{"compound": "Pd3V2S8", "space_group": "P-3m1", "method": "r²SCAN with spin–orbit coupling", "SOC-induced valence-band spin splitting [meV]": 0.00, "k-linear spin-splitting coefficient of the valence band [eV Å]": 0.00, "spin splitting of the conduction band [meV]": 0.00, "spin-splitting coefficient α for conduction electrons [eV Å]": 0.00}
{"compound": "triclinic C4H4O3N2", "space_group": "P-1, triclinic", "method": "r²SCAN with spin–orbit coupling", "SOC-induced valence-band spin splitting [meV]": 0.00, "k-linear spin-splitting coefficient of the valence band [eV Å]": 0.00, "spin splitting of the conduction band [meV]": 0.00, "spin-splitting coefficient α for conduction electrons [eV Å]": 0.00}
{"compound": "orthorhombic ZrAg2Fr2Te4", "space_group": "C222, orthorhombic", "method": "r²SCAN with spin–orbit coupling", "SOC-induced valence-band spin splitting [meV]": 17, "k-linear spin-splitting coefficient of the valence band [eV Å]": 0.22, "spin splitting of the conduction band [meV]": 3, "spin-splitting coefficient α for conduction electrons [eV Å]": 0.16}
{"compound": "monoclinic MgB12H12", "space_group": "Cc, monoclinic", "method": "r²SCAN with spin–orbit coupling", "SOC-induced valence-band spin splitting [meV]": 0.00, "spin splitting of the conduction band [meV]": 0.00}
{"compound": "triclinic Na2Nb4O19Se4", "space_group": "P-1, triclinic", "method": "r²SCAN with spin–orbit coupling", "SOC-induced valence-band spin splitting [meV]": 0.00, "k-linear spin-splitting coefficient of the valence band [eV Å]": 0.00, "spin splitting of the conduction band [meV]": 0.00, "spin-splitting coefficient α for conduction electrons [eV Å]": 0.00}
{"compound": "monoclinic C6H4N2O2S", "space_group": "P2_1/c, monoclinic", "method": "r²SCAN with spin–orbit coupling", "SOC-induced valence-band spin splitting [meV]": 0.00, "k-linear spin-splitting coefficient of the valence band [eV Å]": 0.00, "spin splitting of the conduction band [meV]": 0.00, "spin-splitting coefficient α for conduction electrons [eV Å]": 0.00}
{"compound": "tetragonal Ba2OTe", "space_group": "P4/nmm, tetragonal", "method": "r²SCAN with spin–orbit coupling", "SOC-induced valence-band spin splitting [meV]": 0.00, "k-linear spin-splitting coefficient of the valence band [eV Å]": 0.00, "spin splitting of the conduction band [meV]": 0.00, "spin-splitting coefficient α for conduction electrons [eV Å]": 0.00}
{"compound": "triclinic C16H22N2O5", "space_group": "P1, triclinic", "method": "r²SCAN with spin–orbit coupling", "SOC-induced valence-band spin splitting [meV]": 0.00, "spin splitting of the conduction band [meV]": 0.00}
{"compound": "monoclinic InK2RbI4", "space_group": "P2/m, monoclinic", "method": "r²SCAN with spin–orbit coupling", "SOC-induced valence-band spin splitting [meV]": 0.00, "k-linear spin-splitting coefficient of the valence band [eV Å]": 0.00, "spin splitting of the conduction band [meV]": 0.00, "spin-splitting coefficient α for conduction electrons [eV Å]": 0.00}
{"compound": "rhombohedral Sc3AgCs2F12", "space_group": "R-3m, rhombohedral", "method": "r²SCAN with spin–orbit coupling", "SOC-induced valence-band spin splitting [meV]": 0.00, "k-linear spin-splitting coefficient of the valence band [eV Å]": 0.00, "spin splitting of the conduction band [meV]": 0.00, "spin-splitting coefficient α for conduction electrons [eV Å]": 0.00}
{"compound": "Bi4V2O11", "space_group": "Cm", "method": "r²SCAN with spin–orbit coupling", "SOC-induced valence-band spin splitting [meV]": 19, "k-linear spin-splitting coefficient of the valence band [eV Å]": 0.26, "spin splitting of the conduction band [meV]": 280}
{"compound": "K2Bi8Se13", "space_group": "C2/m", "method": "r²SCAN with spin–orbit coupling", "SOC-induced valence-band spin splitting [meV]": 0.00, "k-linear spin-splitting coefficient of the valence band [eV Å]": 0.00, "spin splitting of the conduction band [meV]": 0.00, "spin-splitting coefficient α for conduction electrons [eV Å]": 0.00}
{"compound": "Rb2K3IO6", "space_group": "C2/m", "method": "r²SCAN with spin–orbit coupling", "SOC-induced valence-band spin splitting [meV]": 0.00, "k-linear spin-splitting coefficient of the valence band [eV Å]": 0.00, "spin splitting of the conduction band [meV]": 0.00, "spin-splitting coefficient α for conduction electrons [eV Å]": 0.00}
{"compound": "CuScSnS3", "space_group": "P21/m", "method": "r²SCAN with spin–orbit coupling", "SOC-induced valence-band spin splitting [meV]": 0.00, "k-linear spin-splitting coefficient of the valence band [eV Å]": 0.00, "spin splitting of the conduction band [meV]": 0.00, "spin-splitting coefficient α for conduction electrons [eV Å]": 0.00}
{"compound": "orthorhombic ZnLi2I4", "space_group": "Pnma, orthorhombic", "method": "r²SCAN with spin–orbit coupling", "SOC-induced valence-band spin splitting [meV]": 0.00, "k-linear spin-splitting coefficient of the valence band [eV Å]": 0.00, "spin splitting of the conduction band [meV]": 0.00, "spin-splitting coefficient α for conduction electrons [eV Å]": 0.00}
{"compound": "Tl3ZrSb3S8", "space_group": "R-3m", "method": "r²SCAN with spin–orbit coupling", "SOC-induced valence-band spin splitting [meV]": 0.00, "k-linear spin-splitting coefficient of the valence band [eV Å]": 0.00, "spin splitting of the conduction band [meV]": 0.00, "spin-splitting coefficient α for conduction electrons [eV Å]": 0.00}